Relaxed structures from a DFT study of S on Si's site at the Frank partial of interstitial type in Si (Fd-3m)

They can include metastable forms and reference structures, such as a clean host or a free molecule. Learned potentials proposed many of the starting structures, and made any amorphous part.

The defect in the dipole's cell (SSi623), relaxed in r2SCAN:
624
Lattice="20.0514 -20.3168 -0.0005 20.2121 20.3168 -0.0013 0 0 15.3992" pbc="T T T"
Si 25.357 -12.387 0.02
Si 18.636 -9.764 0.019
Si 14.105 -9.159 0.004
Si 20.887 -9.013 0.039
Si 14.131 -6.767 0.043
Si 25.561 6.776 0.041
Si 18.802 9.024 0.039
Si 25.589 9.168 0.003
Si 21.052 9.768 0.017
Si 14.337 12.41 0.015
Si 16.614 12.971 -0.002
Si 25.372 -10.043 0.058
Si 27.658 -9.51 0.101
Si 27.655 -7.126 0.116
Si 20.915 -6.661 0.079
Si 29.922 -6.542 0.127
Si 23.195 -5.972 0.099
Si 16.364 -5.895 0.067
Si 23.237 -3.597 0.139
Si 16.381 -3.515 0.118
Si 11.803 -2.808 0.12
Si 18.657 -2.736 0.128
Si 21.032 2.749 0.127
Si 27.887 2.817 0.119
Si 23.309 3.527 0.116
Si 16.45 3.609 0.14
Si 23.328 5.906 0.066
Si 16.495 5.985 0.099
Si 9.776 6.568 0.132
Si 18.774 6.672 0.078
Si 12.04 7.15 0.119
Si 12.038 9.533 0.101
Si 14.322 10.064 0.057
Si 29.939 -4.141 0.169
Si 25.524 -2.888 0.164
Si 18.707 -0.364 0.192
Si 20.98 0.377 0.191
Si 14.165 2.9 0.168
Si 9.757 4.17 0.177
Si 25.511 -0.469 0.28
Si 14.176 0.479 0.281
Si 11.918 -0.292 0.425
Si 27.768 0.305 0.427
Si 8.302 -1.341 1.471
Si 31.372 1.313 1.458
Si 6.014 -1.137 1.597
Si 33.651 1.1 1.61
Si 5.956 1.125 1.656
Si 3.847 1.959 1.739
Si 37.823 1.986 1.735
Si 22.09 18.345 1.73
Si 19.756 -19.144 1.752
Si 17.559 -15.991 1.837
Si 6.398 -4.775 1.839
Si 8.514 -3.637 1.84
Si 35.854 -1.906 1.788
S 33.751 -1.131 1.765
Si 31.193 3.63 1.84
Si 33.295 4.777 1.838
Si 22.141 16.003 1.835
Si 19.943 19.162 1.75
Si 24.118 -16.058 1.87
Si 19.755 -15.2 1.855
Si 13.066 -13.208 1.865
Si 26.442 -13.246 1.944
Si 19.747 -12.869 1.898
Si 15.249 -12.232 1.888
Si 21.984 -12.142 1.92
Si 15.261 -9.872 1.925
Si 10.803 -9.573 1.89
Si 17.49 -9.018 1.947
Si 10.865 -7.197 1.887
Si 33.336 -4.71 1.876
Si 35.624 -4.217 1.871
Si 6.363 4.744 1.898
Si 28.828 7.203 1.885
Si 22.202 9.028 1.945
Si 28.893 9.579 1.889
Si 24.432 9.88 1.924
Si 17.711 12.158 1.918
Si 24.444 12.238 1.886
Si 19.948 12.879 1.897
Si 26.628 13.214 1.865
Si 13.256 13.273 1.939
Si 19.947 15.21 1.854
Si 28.742 -10.429 2.03
Si 22.005 -9.806 1.961
Si 24.283 -9.179 1.985
Si 31.003 -7.476 2.038
Si 24.305 -6.816 2.021
Si 17.512 -6.655 1.988
Si 26.587 -6.196 2.045
Si 12.976 -6.023 1.971
Si 19.774 -5.882 2.007
Si 12.972 -3.589 2.035
Si 19.807 -3.518 2.049
Si 24.461 2.742 2.048
Si 19.881 3.531 2.048
Si 26.717 3.599 2.033
Si 19.916 5.895 2.006
Si 26.716 6.033 1.969
Si 13.107 6.214 2.047
Si 22.179 6.666 1.987
Si 15.387 6.832 2.02
Si 8.695 7.506 2.041
Si 15.411 9.196 1.983
Si 17.687 9.822 1.96
Si 10.958 10.457 2.03
Si 26.619 -3.79 2.081
Si 28.901 -3.146 2.13
Si 22.094 -2.789 2.067
Si 15.228 -2.73 2.05
Si 22.117 -0.414 2.123
Si 17.569 0.426 2.124
Si 17.594 2.802 2.067
Si 10.791 3.16 2.137
Si 13.069 3.806 2.083
Si 15.305 -0.335 2.178
Si 24.381 0.348 2.175
Si 28.816 -0.716 2.429
Si 10.878 0.721 2.425
Si 8.828 -0.07 3.334
Si 30.874 0.072 3.346
Si 5.038 -1.932 3.544
Si 2.883 -1.16 3.646
Si 7.156 1.597 3.576
Si 34.657 1.906 3.553
Si 20.765 -18.339 3.682
Si 32.559 -1.56 3.663
Si 36.858 -1.119 3.705
Si 2.849 1.154 3.664
Si 36.826 1.186 3.654
Si 34.497 4.206 3.744
Si 18.937 18.347 3.675
Si 20.831 -15.996 3.776
Si 23.049 -15.258 3.797
Si 16.454 -15.236 3.767
Si 16.414 -12.911 3.809
Si 23.077 -12.943 3.842
Si 18.631 -12.102 3.827
Si 11.95 -10.234 3.815
Si 9.715 -6.543 3.801
Si 5.194 -4.221 3.755
Si 9.738 -4.154 3.788
Si 32.273 -3.856 3.8
Si 7.445 3.883 3.819
Si 29.953 4.152 3.783
Si 29.981 6.544 3.795
Si 32.106 7.718 3.793
Si 27.746 10.238 3.814
Si 21.061 12.108 3.826
Si 27.799 12.603 3.794
Si 23.276 12.913 3.807
Si 16.617 12.968 3.835
Si 23.238 15.236 3.766
Si 16.65 15.287 3.797
Si 18.871 16.007 3.775
Si 25.358 -12.385 3.87
Si 25.375 -10.04 3.908
Si 18.638 -9.76 3.868
Si 14.105 -9.16 3.852
Si 20.889 -9.011 3.889
Si 14.131 -6.767 3.892
Si 20.916 -6.659 3.928
Si 23.196 -5.971 3.949
Si 16.364 -5.895 3.917
Si 23.328 5.906 3.915
Si 16.495 5.985 3.948
Si 18.774 6.672 3.928
Si 25.561 6.776 3.89
Si 18.802 9.023 3.888
Si 25.589 9.168 3.852
Si 21.053 9.767 3.867
Si 14.323 10.063 3.905
Si 14.339 12.408 3.865
Si 27.662 -9.506 3.951
Si 27.661 -7.121 3.968
Si 29.93 -6.536 3.981
Si 29.949 -4.13 4.022
Si 23.238 -3.596 3.988
Si 16.38 -3.515 3.968
Si 25.524 -2.887 4.015
Si 11.803 -2.808 3.97
Si 18.657 -2.736 3.978
Si 18.707 -0.364 4.042
Si 20.981 0.377 4.041
Si 21.032 2.749 3.977
Si 27.886 2.818 3.967
Si 14.164 2.9 4.018
Si 23.309 3.527 3.966
Si 16.45 3.609 3.989
Si 9.757 4.169 4.027
Si 9.776 6.567 3.981
Si 12.04 7.15 3.968
Si 12.038 9.533 3.951
Si 25.513 -0.468 4.124
Si 14.175 0.479 4.13
Si 11.916 -0.292 4.275
Si 27.771 0.307 4.274
Si 8.302 -1.342 5.322
Si 31.402 1.35 5.33
Si 6.015 -1.138 5.447
Si 5.956 1.124 5.506
Si 33.685 1.163 5.474
Si 19.75 -19.145 5.6
Si 35.866 -1.953 5.618
Si 33.772 -1.091 5.557
Si 3.847 1.957 5.589
Si 37.819 1.993 5.596
Si 22.09 18.347 5.579
Si 19.942 19.159 5.602
Si 24.117 -16.059 5.719
Si 17.556 -15.984 5.69
Si 19.753 -15.198 5.705
Si 13.069 -13.211 5.712
Si 19.748 -12.867 5.748
Si 15.25 -12.229 5.737
Si 10.803 -9.574 5.739
Si 10.864 -7.197 5.736
Si 6.398 -4.775 5.689
Si 33.34 -4.722 5.739
Si 35.636 -4.25 5.726
Si 8.514 -3.638 5.69
Si 31.177 3.648 5.687
Si 6.362 4.742 5.748
Si 33.298 4.775 5.683
Si 28.831 7.2 5.731
Si 28.894 9.578 5.737
Si 24.444 12.238 5.736
Si 19.948 12.881 5.746
Si 26.628 13.214 5.715
Si 19.947 15.212 5.706
Si 22.142 16.004 5.684
Si 26.441 -13.248 5.794
Si 21.984 -12.141 5.769
Si 15.261 -9.87 5.774
Si 22.006 -9.806 5.811
Si 24.283 -9.179 5.835
Si 17.491 -9.017 5.796
Si 17.512 -6.654 5.837
Si 12.976 -6.024 5.82
Si 26.716 6.033 5.818
Si 22.179 6.666 5.836
Si 22.202 9.028 5.795
Si 15.411 9.196 5.832
Si 17.687 9.824 5.807
Si 24.432 9.88 5.773
Si 17.71 12.161 5.766
Si 13.255 13.266 5.789
Si 28.74 -10.433 5.88
Si 31.003 -7.484 5.89
Si 24.305 -6.816 5.87
Si 26.586 -6.196 5.896
Si 19.775 -5.881 5.857
Si 26.622 -3.79 5.93
Si 12.971 -3.589 5.885
Si 19.808 -3.518 5.898
Si 22.095 -2.789 5.916
Si 15.228 -2.73 5.9
Si 24.462 2.742 5.897
Si 17.594 2.803 5.917
Si 19.881 3.531 5.898
Si 26.718 3.6 5.883
Si 13.069 3.805 5.933
Si 19.916 5.895 5.856
Si 13.107 6.213 5.897
Si 15.387 6.832 5.87
Si 8.693 7.503 5.891
Si 10.955 10.452 5.88
Si 28.901 -3.139 5.985
Si 22.121 -0.413 5.972
Si 15.305 -0.335 6.027
Si 24.386 0.349 6.024
Si 17.569 0.426 5.974
Si 10.79 3.159 5.987
Si 28.804 -0.704 6.275
Si 10.877 0.719 6.276
Si 8.825 -0.071 7.186
Si 30.854 0.084 7.184
Si 5.039 -1.932 7.394
Si 32.512 -1.589 7.416
Si 7.154 1.595 7.427
Si 34.666 1.959 7.41
Si 20.763 -18.341 7.531
Si 2.884 -1.161 7.496
Si 36.862 -1.137 7.533
Si 2.849 1.153 7.513
Si 36.814 1.175 7.504
Si 18.943 18.352 7.536
Si 20.829 -15.998 7.625
Si 23.046 -15.261 7.647
Si 16.46 -15.218 7.62
Si 5.194 -4.222 7.605
Si 9.738 -4.155 7.638
Si 29.95 4.162 7.636
Si 34.502 4.245 7.606
Si 29.98 6.55 7.648
Si 32.108 7.718 7.641
Si 27.799 12.602 7.644
Si 23.238 15.236 7.615
Si 18.871 16.01 7.626
Si 16.42 -12.897 7.659
Si 23.074 -12.947 7.691
Si 25.355 -12.39 7.72
Si 18.636 -12.095 7.677
Si 11.95 -10.234 7.664
Si 18.641 -9.754 7.718
Si 14.105 -9.159 7.702
Si 20.891 -9.008 7.739
Si 14.131 -6.766 7.742
Si 9.716 -6.545 7.652
Si 32.246 -3.873 7.658
Si 7.443 3.882 7.67
Si 25.562 6.777 7.74
Si 18.802 9.024 7.737
Si 25.589 9.169 7.702
Si 21.053 9.768 7.717
Si 27.747 10.237 7.664
Si 21.061 12.109 7.676
Si 14.34 12.405 7.716
Si 23.275 12.914 7.657
Si 16.621 12.957 7.692
Si 16.656 15.269 7.653
Si 25.37 -10.046 7.758
Si 27.654 -9.516 7.801
Si 27.651 -7.134 7.817
Si 20.917 -6.657 7.778
Si 29.915 -6.552 7.829
Si 23.197 -5.97 7.798
Si 16.364 -5.894 7.766
Si 23.239 -3.595 7.838
Si 16.381 -3.514 7.817
Si 11.803 -2.809 7.82
Si 18.657 -2.736 7.827
Si 21.032 2.75 7.827
Si 27.885 2.819 7.818
Si 23.309 3.527 7.816
Si 16.45 3.61 7.839
Si 23.328 5.907 7.765
Si 16.494 5.986 7.799
Si 9.775 6.566 7.831
Si 18.774 6.673 7.777
Si 12.039 7.148 7.818
Si 12.037 9.531 7.801
Si 14.322 10.061 7.755
Si 29.933 -4.155 7.872
Si 25.526 -2.886 7.865
Si 18.708 -0.364 7.89
Si 20.981 0.378 7.889
Si 14.164 2.9 7.868
Si 9.756 4.168 7.877
Si 25.51 -0.467 7.978
Si 14.176 0.479 7.98
Si 11.917 -0.293 8.125
Si 27.766 0.308 8.125
Si 8.295 -1.343 9.174
Si 31.386 1.357 9.167
Si 6.006 -1.138 9.302
Si 33.737 -1.114 9.319
Si 33.671 1.147 9.292
Si 35.843 -1.948 9.44
Si 5.953 1.124 9.357
Si 3.844 1.955 9.441
Si 37.821 1.987 9.436
Si 22.098 18.346 9.434
Si 19.753 -19.145 9.452
Si 17.557 -15.989 9.537
Si 6.398 -4.776 9.54
Si 8.513 -3.639 9.54
Si 31.177 3.651 9.537
Si 33.291 4.79 9.538
Si 22.142 16.004 9.535
Si 19.954 19.16 9.454
Si 24.114 -16.061 9.57
Si 19.752 -15.2 9.555
Si 13.065 -13.201 9.567
Si 26.439 -13.25 9.644
Si 19.748 -12.868 9.598
Si 15.249 -12.225 9.588
Si 21.983 -12.142 9.619
Si 15.261 -9.867 9.625
Si 10.806 -9.579 9.592
Si 17.492 -9.015 9.646
Si 10.865 -7.201 9.587
Si 33.332 -4.73 9.586
Si 35.628 -4.247 9.567
Si 6.359 4.741 9.598
Si 28.83 7.205 9.584
Si 22.201 9.028 9.646
Si 28.893 9.58 9.589
Si 24.432 9.88 9.624
Si 17.713 12.154 9.619
Si 24.443 12.239 9.587
Si 19.948 12.881 9.597
Si 26.628 13.213 9.566
Si 13.252 13.261 9.638
Si 19.948 15.212 9.554
Si 28.738 -10.436 9.73
Si 22.005 -9.807 9.661
Si 24.281 -9.18 9.685
Si 30.999 -7.488 9.738
Si 24.303 -6.817 9.72
Si 17.513 -6.653 9.688
Si 26.584 -6.199 9.745
Si 12.977 -6.025 9.671
Si 19.775 -5.881 9.706
Si 12.972 -3.59 9.735
Si 19.808 -3.517 9.748
Si 15.228 -2.73 9.75
Si 24.461 2.743 9.748
Si 19.881 3.532 9.748
Si 26.716 3.602 9.732
Si 19.916 5.897 9.706
Si 26.716 6.035 9.668
Si 13.106 6.213 9.747
Si 22.179 6.666 9.687
Si 15.386 6.833 9.72
Si 8.691 7.501 9.741
Si 15.41 9.197 9.684
Si 17.688 9.819 9.66
Si 10.953 10.45 9.729
Si 26.619 -3.793 9.78
Si 28.897 -3.146 9.832
Si 22.095 -2.788 9.766
Si 22.117 -0.413 9.822
Si 17.57 0.427 9.824
Si 17.594 2.803 9.767
Si 10.791 3.159 9.836
Si 13.069 3.805 9.783
Si 15.305 -0.335 9.877
Si 24.38 0.349 9.874
Si 28.803 -0.709 10.122
Si 10.878 0.72 10.124
Si 8.827 -0.07 11.033
Si 30.857 0.077 11.02
Si 32.522 -1.592 11.213
Si 34.656 1.949 11.23
Si 5.03 -1.932 11.252
Si 36.806 1.172 11.341
Si 7.155 1.596 11.276
Si 20.761 -18.343 11.384
Si 2.872 -1.161 11.359
Si 36.851 -1.14 11.357
Si 2.846 1.153 11.367
Si 34.501 4.236 11.45
Si 18.934 18.353 11.378
Si 20.826 -16 11.477
Si 23.044 -15.261 11.498
Si 16.458 -15.222 11.466
Si 16.419 -12.9 11.508
Si 23.073 -12.947 11.542
Si 18.634 -12.096 11.526
Si 11.951 -10.237 11.521
Si 9.716 -6.545 11.502
Si 5.193 -4.222 11.456
Si 9.738 -4.155 11.488
Si 32.247 -3.869 11.503
Si 7.444 3.882 11.519
Si 29.948 4.165 11.482
Si 29.979 6.552 11.5
Si 32.11 7.714 11.501
Si 27.748 10.235 11.517
Si 21.059 12.11 11.527
Si 27.8 12.601 11.496
Si 23.274 12.914 11.509
Si 16.618 12.96 11.54
Si 23.237 15.237 11.467
Si 16.652 15.272 11.491
Si 18.867 16.011 11.472
Si 25.354 -12.39 11.57
Si 25.369 -10.047 11.608
Si 18.64 -9.755 11.568
Si 14.105 -9.16 11.555
Si 20.89 -9.009 11.589
Si 14.131 -6.767 11.593
Si 20.916 -6.658 11.628
Si 23.196 -5.971 11.648
Si 16.364 -5.895 11.617
Si 23.329 5.907 11.616
Si 16.494 5.986 11.649
Si 18.774 6.674 11.629
Si 25.562 6.776 11.591
Si 18.801 9.026 11.591
Si 25.589 9.168 11.552
Si 21.052 9.769 11.568
Si 14.321 10.064 11.607
Si 14.337 12.408 11.567
Si 27.654 -9.516 11.651
Si 27.651 -7.134 11.666
Si 29.915 -6.551 11.678
Si 29.935 -4.153 11.721
Si 23.238 -3.595 11.688
Si 16.381 -3.514 11.668
Si 25.523 -2.886 11.714
Si 11.803 -2.809 11.67
Si 18.657 -2.736 11.677
Si 18.708 -0.364 11.742
Si 20.981 0.378 11.741
Si 21.033 2.75 11.677
Si 27.884 2.82 11.665
Si 14.165 2.9 11.717
Si 23.309 3.527 11.666
Si 16.45 3.61 11.689
Si 9.757 4.168 11.727
Si 9.775 6.566 11.681
Si 12.039 7.149 11.668
Si 12.037 9.531 11.651
Si 25.507 -0.467 11.825
Si 14.176 0.479 11.83
Si 11.917 -0.292 11.974
Si 27.761 0.309 11.966
Si 8.304 -1.342 13.021
Si 31.389 1.354 13.001
Si 6.016 -1.138 13.149
Si 33.75 -1.113 13.106
Si 33.672 1.142 13.119
Si 5.956 1.124 13.206
Si 19.743 -19.147 13.304
Si 35.846 -1.952 13.275
Si 3.848 1.957 13.29
Si 37.811 1.987 13.273
Si 22.067 18.348 13.295
Si 19.912 19.157 13.317
Si 24.117 -16.059 13.419
Si 17.552 -15.99 13.386
Si 19.749 -15.201 13.405
Si 13.072 -13.219 13.423
Si 19.746 -12.87 13.448
Si 15.249 -12.232 13.438
Si 10.803 -9.574 13.442
Si 10.864 -7.197 13.437
Si 6.398 -4.775 13.389
Si 33.331 -4.716 13.434
Si 35.629 -4.248 13.412
Si 8.514 -3.638 13.389
Si 31.176 3.647 13.381
Si 6.362 4.742 13.447
Si 33.301 4.764 13.394
Si 28.832 7.198 13.439
Si 28.894 9.576 13.442
Si 24.444 12.238 13.436
Si 19.946 12.883 13.448
Si 26.629 13.214 13.415
Si 19.945 15.214 13.402
Si 22.139 16.005 13.386
Si 26.44 -13.248 13.494
Si 21.982 -12.143 13.469
Si 15.261 -9.872 13.477
Si 22.004 -9.807 13.511
Si 24.281 -9.18 13.535
Si 17.491 -9.018 13.497
Si 17.512 -6.655 13.538
Si 12.976 -6.023 13.521
Si 26.717 6.032 13.52
Si 22.179 6.666 13.536
Si 22.202 9.028 13.495
Si 15.41 9.198 13.534
Si 17.686 9.827 13.513
Si 24.432 9.879 13.474
Si 17.708 12.165 13.472
Si 13.251 13.272 13.49
Si 28.739 -10.434 13.579
Si 31 -7.484 13.586
Si 24.303 -6.817 13.57
Si 26.584 -6.197 13.594
Si 19.775 -5.882 13.557
Si 26.62 -3.791 13.629
Si 12.972 -3.589 13.585
Si 19.808 -3.518 13.598
Si 22.095 -2.789 13.616
Si 15.228 -2.73 13.6
Si 24.462 2.742 13.598
Si 17.594 2.803 13.617
Si 19.881 3.531 13.598
Si 26.718 3.6 13.583
Si 13.069 3.806 13.633
Si 19.916 5.895 13.556
Si 13.107 6.214 13.597
Si 15.387 6.833 13.571
Si 8.693 7.503 13.591
Si 10.954 10.452 13.579
Si 28.899 -3.141 13.678
Si 22.12 -0.413 13.674
Si 15.305 -0.335 13.727
Si 24.384 0.348 13.725
Si 17.569 0.426 13.674
Si 10.791 3.16 13.686
Si 28.787 -0.708 13.965
Si 10.879 0.721 13.975
Si 30.847 0.085 14.849
Si 32.45 -1.599 14.901
Si 8.829 -0.069 14.883
Si 5.038 -1.932 15.094
Si 7.157 1.597 15.126
Si 34.644 1.866 15.091
Si 20.763 -18.34 15.228
Si 2.884 -1.16 15.197
Si 36.794 -1.124 15.215
Si 2.848 1.154 15.214
Si 36.822 1.181 15.197
Si 20.83 -15.997 15.324
Si 16.443 -15.25 15.32
Si 23.048 -15.259 15.346
Si 5.193 -4.222 15.305
Si 9.738 -4.154 15.338
Si 29.958 4.148 15.337
Si 34.488 4.174 15.318
Si 32.106 7.718 15.344
Si 27.799 12.603 15.345
Si 23.237 15.236 15.315
Si 16.649 15.29 15.346
Si 18.868 16.008 15.326
Si 18.889 18.35 15.255
Si 16.409 -12.921 15.359
Si 23.076 -12.945 15.391
Si 18.627 -12.108 15.376
Si 11.95 -10.234 15.367
Si 9.715 -6.543 15.352
Si 32.254 -3.843 15.354
Si 7.445 3.883 15.369
Si 29.982 6.541 15.355
Si 27.746 10.238 15.366
Si 21.061 12.109 15.374
Si 23.275 12.913 15.357
